The (11-20) surface of Cd2ZnS2Se [P3m1] (8.3 Å slab) was studied in GGA-PBE, where its E_vac − E_VBM equals 5.92 eV.
Within PBE0@PBE, the (110) surface of zinc blende GaN [F-43m] (4.8 Å slab) is found to have an E_vac − E_VBM of 6.83 eV. Experimentally, GaN (P63mc) has an ionisation energy of 7.5 eV (p-type; sum of electron affinity and band gap).